First-principles data

At the DFT-r2SCAN level, Ti<sub>4</sub>VN<sub>5</sub> [C2/m] shows a nearest neighbours (Ti–N) of 2.08 Å and a nearest neighbours (V–N) of 2.11 Å. At the DFT-r2SCAN level, Hf<sub>4</sub>Mo<sub>2</sub>C<sub>3</sub>As<sub>3</sub> [C2/c] shows a field gradient Vzz (Mo) of -1.07 ×10²¹ V/m², a field gradient's asymmetry (Mo) of 0.69, a quadrupole coupling size (Mo) of 0.571 MHz and a highest NQR line (Mo) of 0.159 MHz.